Computed values

| Formula | Symmetry | System | Method | Remark | Specific surface energy [J m⁻²] |
|---|---|---|---|---|---|
| Fe6Ga2Al intermetallic | P-3m1 | (01-16) slab | r²SCAN | perhaps lowered by a distortion | 1.69 |
| Hf24PbSi15 | Imm2 | (011) surface | r²SCAN | - | 2.03 |
| Nd3Ni3Bi4 intermetallic | I-43d | (110) slab, no spin | r²SCAN | - | 0.91 |
| copper mercury gallium selenide (CuHg2GaSe4) | I-4 | (103) slab | r²SCAN | - | 0.35 |
| LaP3O9 | C2221 | (110) surface | r2SCAN+rVV10 | - | 0.65 |
| Zn3BeO4 | I-42m | (103) surface | r²SCAN | - | 1.46 |
| Zr4Zn2S | C2/m | (20-3) surface | r²SCAN | - | 1.51 |
| Pt2ZnIn2 | P-3m1 | (01-11) surface | r²SCAN | - | 1.09 |
| yttrium iridium silicide (YIrSi) | Pnma | (201) slab | DFT-LDA | - | 1.75 |
| Y2Pd5Zn5 intermetallic | Pmmm | (001) slab | r²SCAN | - | 1.33 |
| L11 NiCu | R-3m | (0001) surface | r2SCAN+rVV10 | - | 2.22 |
| (100) Sc3AsTe3 surface | P2_1/m | - | r²SCAN | - | 0.31 |
| Zr2Si | I4/mcm | (332) surface | GGA-PBEsol | - | 2.24 |
| niobium boride (Nb2B) | I4/mcm | (312) slab | r²SCAN | - | 2.91 |
| In2BiSe | I41/amd | (103) surface | r2SCAN+rVV10 | - | 0.54 |
| BaMg11Al intermetallic | C2/m | (021) slab | r²SCAN | - | 0.73 |